Computed values

KFeSiO4 (space group I-4) was studied in r2SCAN+U, where its formation energy equals -2.4 eV per atom.

CsInBr₂ (cesium indium bromide) (space group Amm2) was studied in r²SCAN, where its formation energy equals -1.4 eV per atom.

ordered MnSe₀.₅S₀.₅ (space group Pmmn) was studied in r2SCAN+rVV10, where its density equals 5.07 g/cm³, its energy above competing phases equals 6 meV/atom and its cohesive energy equals 4.19 eV/atom.

Mo1 O6 Sb2 (space group Pc) (non-spin-polarized) was studied in r2SCANh, where its formation energy equals -1.7 eV per atom.